When interstitial O in InGaZnO4 [P2/m] (with its cations ordered, net spin 1 μB at charge +1 and 0 μB at charge 0) is calculated with HISS + one-dimensional multiphonon theory with HSE06 coupling (remark: other routes probably dominate; such values missed their lab check badly, and real capture can be far faster), the direct non-radiative multiphonon capture cross-section for electrons at 300 K, defect initially in charge state +1 is 3.4e-21 cm² and the hole capture cross section by direct multiphonon emission at 300 K for the defect in charge state 0 is 3e-16 cm².
When gaseous SbPhCl2 (name: dichloro(phenyl)antimony) is calculated with binary-encounter-Bethe (BEB) theory on Hartree-Fock orbitals with an ωB97M-V threshold (remark: not checked against measurements), the total ionization cross section at an incident electron energy of 10 eV is 0.131 Å², the total ionization cross section at an incident electron energy of 12 eV is 1.10 Å², the total ionization cross section at an incident electron energy of 15 eV is 3.62 Å², the total ionization cross section at an incident electron energy of 20 eV is 8.60 Å², the total ionization cross section at an incident electron energy of 30 eV is 15.6 Å² and the total ionization cross section at an incident electron energy of 50 eV is 21.2 Å².
We ran scalar-relativistic PBE0 on an isolated pair of neutral H and Ta atoms (lowest electronic state found, relative to the separate atoms) (remark: not checked against measurements) and found that its interatomic potential at 0.07 Å is 7998.7 eV, its interatomic potential at 0.1 Å is 4560.1 eV, its interatomic potential at 0.125 Å is 3127.8 eV, its interatomic potential at 0.15 Å is 2247.1 eV, its interatomic potential at 0.2 Å is 1253.9 eV and its interatomic potential at 0.25 Å is 758.4 eV.
When an In atom (neighbours O at 2.06, 2.10, 2.16, 2.24, 2.27 and 2.36 Å; nearest metal Ga at 3.15 Å; 5.46 Å from the defect) at an O vacancy (charge +1; the missing O was bonded to 1 In and 2 Ga; nearest metals Ga at 1.7 Å, In at 2.1 Å, Ga at 2.3 Å, Ga at 3.2 Å and Ga at 3.7 Å) in amorphous 2:3:1 indium-gallium-zinc oxide is calculated with LAK on r2SCAN geometries (remark: a learned potential made the glass; this form is never the stable one in HSE06), the N_s↑ − N_s↓ in the atom's PAW sphere is 0.002 electrons, the l = 1 projected spin population in the atom's PAW augmentation sphere is 0.002 electrons and the local d spin magnetization in the PAW sphere is 0.001 electrons.
When the etch step (*NH)(*O)2SiF + H2O(g) → (*NH)(*O)SiF(OH) + *OH (H2O breaking the Si-O back bond; NH in place of one of the site's O neighbours) on α-cristobalite SiO2(101) with 4.9 single silanols per nm² (1.63 nm² cell) is calculated with r2SCAN+rVV10, the change in zero-point energy from the adsorbed reactant to the transition state is -0.07 eV, the ZPE(TS) − ZPE(separated reactants) is 0.02 eV, the zero-point vibrational energy (ZPVE) correction to the pre-reaction adsorption energy is 0.1 eV and the ΔZPE of reaction, from isolated reactants to product is 0.09 eV.
We ran ωB97M-V//r2SCAN+rVV10 on butanethiol adsorbed on hydroxylated monoclinic ZrO2(-111), with 4.5 bridging OH per nm² (1.33 nm² cell) (remark: not checked against measurements; includes a rearrangement of the surface) and found that its molecular adsorption energy, E(surface + molecule) − E(surface) − E(molecule) is -1.11 eV.
When polar orthorhombic (Pca21) HfO2 with Ba on 3.12% of the cation sites and compensating vacancies on 1.56% of the O sites ((001) film at +2% biaxial strain, one quasi-random Hf31BaO63 cell, single domain, axis 1 the long one and 3 along the polarization as counted from fluorite) is calculated with DFT (r2SCAN) (remark: not checked against measurements), the elastic modulus C11 is 159 GPa, the elastic modulus C22 is 338 GPa, the elastic modulus C33 is 337 GPa, the elastic modulus C23 is 93 GPa, the elastic modulus C13 is 30 GPa and the elastic modulus C12 is 35 GPa.
We ran r2SCAN-D4//ωB97X-D3(BJ) on the dissociative attachment process e + Mg(CF3)Cl → Cl + Mg(CF3)⁻ in the gas phase (remark: not checked against measurements) and found that its 0 K thermochemical threshold energy is 3.27 eV.
When the aqueous cleavage of the Hf-O bond of Hf(OH)3-OZr(OH)3 (a cluster model of doped or mixed HfO2) by HCl (microsolvated by 3 additional H2O, c(preassociated etchant) = 1 mol/L, entering ligand first adds to the metal center) is calculated with ωB97M-V/C-PCM//B3LYP-D4 (remark: this method missed its lab check; the metal has fewer neighbors than in many solids, so may react far more easily than its film; the metal may hold too few waters; ωB97M-V's barriers on metals are below measured ones; forms with a further bridge, which can be much lower, were left out), the Gibbs free energy of activation ΔG‡ at 25 °C for the greatest climb from the reactants or any previously reached minimum is 106.5 kJ/mol and the log10 of the pseudo-first-order Eyring rate constant per bond in s⁻¹ at 25 °C and 1 mol/L preassociated etchant is -5.9.
We ran DFT (r2SCAN) on nitrogen vacancy near the Si3N4/Si(001) interface (3.7 Å from interface 1 on the amorphous Si3N4 side, bonded to 3 Si atoms, E_F at the valence-band top of Si, relative to molecular N2) (remark: one site in one model; not checked against measurements) and found that its formation energy (q = +1) is 4.49 eV, its formation energy (q = 0) is 4.65 eV and its formation energy (q = -1) is 5.16 eV.
When a freestanding 1.1 nm (100) film of Mo [Im-3m] (7 atomic layers thick, top surface covered by an ordered fluorine overlayer at 10.1 atoms nm⁻²) is calculated with PBEsol on rescaled r2SCAN geometries, the maximum magnetic moment per atomic site is 0.00 Bohr magnetons.
When the reaction N-H* + Hf(OtBu)4 → N-Hf(OtBu)3* + tBuOH (Hf(OtBu)4 = tetrakis(tert-butoxo)hafnium) on OH- and NH-terminated β-Si3N4(0001) (6.0 OH/nm², 6.0 NH/nm²) (in-plane cell area 1.50 nm², pressure of the gas 10 Pa) is calculated with transition-state theory on optB88-vdW//r2SCAN+rVV10 (remark: r2SCAN+rVV10 missed its lab check on sticking probabilities; a higher saddle may lie on the way; the slab has a lower form; with estimated vibrations), the common logarithm of the net per-site reaction rate in s⁻¹ at 150 °C, competition from other reactions ignored is -10.9, the common logarithm of the net per-site reaction rate in s⁻¹ at 250 °C, competition from other reactions ignored is -10.1, the common logarithm of the net per-site reaction rate in s⁻¹ at 350 °C, competition from other reactions ignored is -9.6 and the common logarithm of the net per-site reaction rate in s⁻¹ at 450 °C, competition from other reactions ignored is -9.2.
When the Σ3 ATGB with boundary planes (441) and (225) and tilt axis [1-10] in cubic rock-salt MgO is calculated with DFT (r2SCAN) (remark: not checked against measurements), the Griffith work of fracture to the crystal's plain, relaxed surfaces is 4.72 J/m² and the ideal brittle fracture energy of the perfect lattice on the GB planes is 6.49 J/m².
We ran CCSD(T)//ωB97X-D3(BJ) on the gas-phase conversion of NbF5 to Nb(SiHCl2)F4 via silylation by SiH2Cl2 with release of HF (remark: not checked against measurements) and found that its reaction enthalpy ΔH_r (298 K) is 157.5 kJ/mol.
When an unsupported (110) nanosheet comprising 12 cationic layers of c-HfO2 (Fm-3m) (both faces clean, not allowed to lower its symmetry) is calculated with PBEsol on r2SCAN+rVV10 geometries (remark: not checked against measurements; keeps its phase only while its symmetry is held), the surface formation energy (mean of both faces) is 1.52 J/m², the total energy relative to the bulk m-phase (P21/c) is 487.7 meV per cation and the absolute difference in E_vac between the top and bottom surfaces is 0.00 eV.
When the reaction Rh(acac)(CO)2* → Rh(CO)2* + acac* on Rh(111) precovered with 5.1 O per nm² (1.57 nm² cell, acac: acetylacetonate) is calculated with RPBE//rev-vdW-DF2 (remark: the barrier may be too high, as the path starts above the reactants' lowest state; the reactant is unbound in this method, so this means little), the barrier height from the adsorbed reactant to the transition state is 1.29 eV.